Crystal, Space group, Functional, N(E_F) with SOC [per eV per atom]
BaMgAu4In2, R-3m, r2SCAN meta-GGA, 0.45